Simulation summary

monoclinic HfO2 in P21/c, Nb on Hf's site next to Y on Hf's site, charge 0, atom: Y with 7 O at 2.15 to 2.33 Å, part of the defect
functional: PBEsol ΔSCF on r2SCAN geometries
remark: such values missed their lab check, which had only other elements
Y 3d BE shift referenced to the yttrium-on-hafnium defect with charge -1: 0.32 eV